First-principles data

According to DD-r²SCAN, a manganese substitutional (MnSi) in elemental silicon (lowest-energy configuration for each charge state) has a triply degenerate eigenvalue of the elastic dipole tensor (q = -2, E$_F$ = E$_v$, > 0 for dilatation of the crystal) of 3.7 eV.
At the DFT-r2SCAN level, a vanadium substitutional in gold (remark: a doubtful electronic state; the same calculation in PBEsol missed its lab check) shows an isotropic elastic dipole (positive for lattice expansion) of -1.5 eV.
At the RPBE level, C on Si's site in NiSi2 (Fm-3m) (remark: not checked against measurements) shows an isotropic elastic dipole (positive for lattice expansion) of -7.0 eV.
According to HSEsol, Co on Mg's site in MgO (Fm-3m) (in its lowest form at each charge) (remark: the supercell may bias an open shell's anisotropy; not checked against measurements) has a one third of the trace of the isotropic elastic dipole tensor, Tr(P)/3, in the 0 charge state (positive if the defect expands the lattice) of 0.4 eV.
At the DFT-HSE06 level, a chlorine atom occupying a carbon lattice site (ClC) in beta-carborundum (lowest-energy configuration for each charge state) (remark: not checked against measurements) shows a triply degenerate eigenvalue of the elastic dipole tensor (q = +1, E$_F$ = E$_v$, > 0 for dilatation of the crystal) of 15.6 eV.
According to DFT-r2SCAN, Cd on Ru's site in B2 RuAl (Pm-3m) (remark: not checked against measurements) has an isotropic elastic dipole (positive for lattice expansion) of 8.8 eV.
At the DFT-r2SCAN level, a lithium atom occupying a gallium lattice site (LiGa) in gallium monophosphide (lowest-energy configuration for each charge state) (remark: not checked against measurements) shows a triply degenerate eigenvalue of the elastic dipole tensor (q = -2, E$_F$ = E$_v$, > 0 for dilatation of the crystal) of 0.0 eV.
According to DFT-PBEsol, the tantalum interstitial ($\mathrm{Ta_{i}}$) in germanium (at the lowest point of the migration energy curve) (remark: the same calculation in r2SCAN missed its lab check) has a triply degenerate eigenvalue of the elastic dipole tensor (q = +2, E$_F$ = E$_v$, > 0 for dilatation of the crystal) of 7.6 eV.
At the RPBE level, a zinc atom occupying a scandium lattice site (ZnSc) in L12 scandium trialuminide (remark: not checked against measurements) shows an isotropic elastic dipole (positive for lattice expansion) of 0.1 eV.
According to DFT-r2SCAN, a nickel substitutional (NiAl) in aluminium (remark: the same calculation in PBEsol missed its lab check) has an isotropic elastic dipole (positive for lattice expansion) of -5.3 eV.
At the DFT-PBEsol level, a vacancy (VIr) in iridium (remark: this method missed its lab check) shows an isotropic elastic dipole (positive for lattice expansion) of -12.6 eV.
At the DFT-r2SCAN level, a gold substitutional (AuTa) in cubic elemental tantalum (Im$\bar{3}$m) (remark: the same calculation in PBEsol missed its lab check) shows an isotropic elastic dipole (positive for lattice expansion) of -2.4 eV.
According to DFT-r2SCAN, an antimony atom occupying a titanium lattice site (SbTi) in titanium(III) nitride (remark: not checked against measurements) has an isotropic elastic dipole (positive for lattice expansion) of 15.0 eV.
According to DFT-r2SCAN, the copper interstitial ($\mathrm{Cu_{i}}$) in zinc-blende SiGe (F$\bar{4}$3m) (alloy with ordered site occupancies, energetically preferred defect structure taken separately for each charge) (remark: not checked against measurements) has a one third of the trace of the isotropic elastic dipole tensor, Tr(P)/3, in the 0 charge state (positive if the defect expands the lattice) of 3.7 eV.
According to DFT-r2SCAN, a vacancy (VNb) in columbium (at the lowest point of the migration energy curve) (remark: the same calculation in PBEsol missed its lab check) has an isotropic elastic dipole (positive for lattice expansion) of -8.4 eV.
According to DFT-r2SCAN, a tantalum atom occupying a titanium lattice site (TaTi) in rock-salt titanium(IV) carbide (Fm$\bar{3}$m) (remark: not checked against measurements) has an isotropic elastic dipole (positive for lattice expansion) of 3.6 eV.
At the RPBE level, a beryllium substitutional (BeW) in wolfram (remark: the same calculation in PBEsol missed its lab check) shows an isotropic elastic dipole (positive for lattice expansion) of -8.6 eV.
At the DFT-r2SCAN level, a platinum atom occupying a nickel lattice site (PtNi) in B2 nickel monoaluminide (remark: not checked against measurements) shows an isotropic elastic dipole (positive for lattice expansion) of 6.5 eV.
At the DFT-r2SCAN level, the lithium interstitial ($\mathrm{Li_{i}}$) in indium monophosphide (at the lowest point of the migration energy curve) (remark: this method missed its lab check) shows a triply degenerate eigenvalue of the elastic dipole tensor (q = +1, E$_F$ = E$_v$, > 0 for dilatation of the crystal) of 3.6 eV.
According to DFT-r2SCAN, Ga on Co's site in fluorite-type CoSi2 (Fm-3m) (remark: not checked against measurements) has an isotropic elastic dipole (positive for lattice expansion) of 11.7 eV.
According to DFT-HSE06, a cobalt atom occupying a boron lattice site (CoB) in cubic boron nitride (lowest-energy configuration for each charge state) (remark: not checked against measurements) has a triply degenerate eigenvalue of the elastic dipole tensor (q = -1, E$_F$ = E$_v$, > 0 for dilatation of the crystal) of 24.8 eV.
At the DFT-r2SCAN level, a magnesium substitutional (MgMo) in molybdenum (remark: the same calculation in PBEsol missed its lab check) shows an isotropic elastic dipole (positive for lattice expansion) of 1.1 eV.
According to DFT-r2SCAN, Ti on Rh's site in Rh (Fm-3m) (remark: the same calculation in PBEsol missed its lab check) has an isotropic elastic dipole (positive for lattice expansion) of 2.0 eV.
According to DD-r²SCAN, a vacancy of C in C (Fd-3m) (in its lowest form at each charge) has a triply degenerate eigenvalue of the elastic dipole tensor (q = -1, E$_F$ = E$_v$, > 0 for dilatation of the crystal) of 2.0 eV.
According to DFT-HSE06, a native fluorine interstitial ($\mathrm{F_{i}}$) in fluorite calcium difluoride (lowest-energy configuration for each charge state) (remark: not checked against measurements) has a triply degenerate eigenvalue of the elastic dipole tensor (q = -1, E$_F$ = E$_v$, > 0 for dilatation of the crystal) of 4.8 eV.
At the DFT-PBEsol level, a vacancy (VCu) in copper (at the lowest point of the migration energy curve) (remark: this method missed its lab check) shows an isotropic elastic dipole (positive for lattice expansion) of -4.1 eV.
According to DFT-PBEsol, a beryllium substitutional (BeNi) in nickel (remark: the same calculation in RPBE missed its lab check) has an isotropic elastic dipole (positive for lattice expansion) of -3.8 eV.